Computed values

* Sc3Hf5P8 (R-3m): PBEsol+SOC density of states N(E) averaged over approximately EF ± 0.4 eV 0.357 states/eV per atom
* Li2AlBS4 (I-4), Be substituting for B, 1 in 8: r²SCAN (remark: doubtful: the moment doesn't fit the electron count, so bands are partly filled on this k-mesh) total spin magnetic moment of the cell 0.750 μ_B, maximum atom-resolved spin moment 0.052 μ_B
* V2TiHfO8, (100) slab, about 10 Å thick (on the ordered crystal's own axes): PBEsol unit-cell parameter a 5.929 Å, cell parameter along the b axis 6.574 Å, average distance from each atom to its closest neighbor 1.865 Å, distance between the outermost atomic planes 9.049 Å
* SnPdAuAg(1 1 0) slab (F-43m), 4.6 Å film: r²SCAN (remark: doubtful) WF 4.38 eV
* InZnNi4Hf2(10-10) slab (P-3m1), 10.8 Å film: HSE06 (remark: doubtful: it includes the strain energy of another functional's geometry) surface energy γ 2.16 J m⁻²
* Al5Ag3 (P2/m), Al_Ag⁰ (next to 5 Ag and 7 Al), 32-atom cell: r²SCAN density of states N(E) averaged over approximately EF ± 0.4 eV 0.291 states/eV per atom
* YTe2(1 0 0) slab (P4/nmm), 15.3 Å film: HSE06 WF 5.01 eV
* InCu2Ba(11-20) slab (R-3m), 4.5 Å film: HSE06 density of states N(E) averaged over approximately EF ± 0.2 eV 0.775 states/eV per atom
* Cu2AgI4 (I-4): HISS density of states N(E) averaged over approximately EF ± 0.4 eV 0.604 states/eV per atom
* In4PAsSb2 (P-4m2), neutral P vacancy, 32-atom cell, from the pure elements: SevenNet-l3i5 (machine-learned potential) formation enthalpy 1.62 eV
* IrWO4(0 1 0) slab (Cmmm), 13.4 Å film: r²SCAN WF 4.72 eV
* In2Pd8La(0 1 0) slab (P-1), 18.5 Å film: HSE06 density of states N(E) averaged over approximately EF ± 0.2 eV 0.313 states/eV per atom